Computed values

crystal	symmetry	theory	result
EuPdTeO6	P312	r2SCAN	5s orbital population per Te atom (occupied states) 0.7; tellurium 5s band centre (filled states only, Fermi level at zero) -11.14 eV; 5p orbital population per Te atom (occupied states) 1.2; tellurium 5p band centre (filled states only, Fermi level at zero) -7.23 eV; 2p orbital population per O atom (occupied states) 4.9; oxygen 2p band centre (filled states only, Fermi level at zero) -4.47 eV
SrEuCl₄	P4/mmm	r²SCAN+rVV10	E_VBM − E_VBM(opposite spin) 4.09 eV; opposite-spin conduction band edge above the CBM 0.38 eV